Simulation summary

compound & space group & case & theory & remark & result \\
\hline
trigonal InSrNaF₆ & P312 & under 10 GPa & DFT-r2SCAN & - & volume 13.7 Å³/atom \\
hexagonal ordered Ti₂Ga₀.₅In₀.₅ & P6̄m2 & - & HLE17 & - & density of states within about 0.2 eV of the Fermi level 1.242 states/eV per atom \\
orthorhombic AlPtCoTi & F222 & - & DFT-PBEsol & doubtful: the average over energy may be far from the value at the Fermi level itself, and can even change the other way & density of states within about 0.4 eV of the Fermi level 0.661 states/eV per atom \\
W2Ni & I4/mcm & - & MS-PBEl & - & density of states within about 0.4 eV of the Fermi level 0.894 states/eV per atom \\
orthorhombic AlInO₃ & Pmn2₁ & - & DFT-HSE06 & - & computed smallest direct gap 3.175 eV \\
tetragonal GeNb₂SiSb₂ & P4̄m2 & - & PET-OMat-S (machine-learned potential) & - & bulk modulus 122 GPa \\
rhombohedral Zn₃Sc₂Ge & R3̄m & - & OFR2 & - & density of states within about 0.2 eV of the Fermi level 0.658 states/eV per atom \\
K2CdCl4 & C2/m & - & DFT (LDA) & doubtful: it relaxed to a cell whose proportions differ from the given one's by over 8% & bulk modulus 29 GPa \\
rhombohedral LaSrSbS & R3m & - & r2SCAN+SOC & - & formation energy -1.90 eV/atom \\
orthorhombic RuSbAs & Pmn2₁ & - & MS1 & - & formation energy -0.38 eV/atom \\
monoclinic Bi₂SeSTe & Cm & - & rVV10 & - & volume 30.8 Å³/atom \\
rhombohedral InYCO & R3̄m & - & DFT-r2SCAN & - & volume 15.7 Å³/atom \\